amorphous InGaZnO4 quenched at 3 K/ps, O atom (bonded to 3 In and 1 Zn; 3.31 Å from the defect) at interstitial H (charge +1; as a hydroxyl; nearest metals Ga at 2.3 Å, Ga at 2.4 Å, In at 2.6 Å, Ga at 3.0 Å and Ga at 3.0 Å) / LAK on r2SCAN geometries (remark: such values missed their lab check; a learned potential made the glass; the sign means little, as η is near 1) / C_Q(¹⁷O) -2.31 MHz